Calculated properties

## monoclinic Hg8S6TeSe [Cm, No. 8]
OFR2 results
remark: doubtful: it includes the strain energy of another functional's geometry
energy of mixing from Hg4S3Te and Hg4S3Se in the Pm structure: 0.413 meV/atom